Q: What does r2SCAN ΔSCF on r2SCAN+rVV10 geometries give for amorphous Al2O3 with 7.2 OH per nm² (remark: one small patch, and a learned potential made the glass; the surface is metastable, as it has a lower form; its calibration, in a metal, may not carry over)?
A: The binding energy E_b of the 2p3/2 level of interior aluminum approximately 5 Å deep (with respect to the vacuum level, aligned to one measured peak) is 79.20 eV.